First-principles data

With PET-MAD-S 1.6 (machine-learned potential), we obtain for InCuSeS in Pmm2 (1/1 superlattice) a G_VRH of 22.63 GPa, a Hill-averaged Young's modulus of 60.76 GPa, a highest zone-center phonon frequency of the computed cell of 280.5 cm-1, a Poisson's ratio (Voigt–Reuss–Hill average) of 0.343, a polycrystalline longitudinal sound velocity of 4.237 km/s and a transverse acoustic velocity vT in polycrystalline form of 2.074 km/s.